Calculated properties

Calculations on a Zr vacancy (VZr) in ordered Hf0.5Zr0.5O2 (Pc) (polar orthorhombic phase, Hf and Zr in alternate (001) planes, charge -1, spin 1/2, about C1 symmetry, nucleus: Hf with 7 O at 2.02 to 2.39 Å, 2.39 Å from the atom with the most spin) with DD-PBE0 on HSE06 geometries (remark: the state is in doubt) yield an integrated spin magnetization in the atom's Voronoi volume of 0.000 electrons.

Calculations on the W interstitial (W(i)) in 4H-SiC (4H polytype, charge +1, spin 1/2, about C3v symmetry, nucleus: C with 4 Si at 1.88 to 1.89 Å, 5.06 Å from the atom with the most spin, mean of 3 alike) with r²SCAN on HSE06 geometries yield an integrated spin magnetization in the atom's Voronoi volume of 0.006 electrons.